Simulation summary

| formula | case | functional | remark | lower bound on log10 of the Si3N4:SiO2 uptake-rate ratio at 150 °C | upper estimate of the log10 relative uptake rate, Si3N4 versus SiO2, at 150 °C |
|---|---|---|---|---|---|
| a-Si3N4 (4.3 NH2/nm², 4.3 NH/nm²) vs. a-SiO2 (4.1 OH/nm²) | initial uptake of dichlorobis(cyclopentadienyl)hafnium with no inhibitor, gas-phase precursor at a pressure of 10 Pa | transition-state theory on HSE06-D3(BJ)//r²SCAN+rVV10 (no better than guessing on published processes) | r2SCAN+rVV10 missed its lab check on sticking probabilities; first steps on ideal surfaces, not a film's selectivity; one patch of a glass that a learned potential made; the limits are for a further step that takes 1 s or no time; the reference surface relaxed to a lower form; the slab has a lower form; this approach missed its lab check on selectivity; uptake on SiO2 may be too low | -6.1 | -4.3 |